Computed values

crystal & symmetry & system & functional & calculated band gap [eV] \\
\hline
Co3NiSi8 & Cmmm & - & LDA (VWN) & 0.00 \\
EuBi$_{2}$O$_{4}$Br & No. 123 & under biaxial strain of +1.2% in the (001) plane & DFT (PBE) & 0.00 \\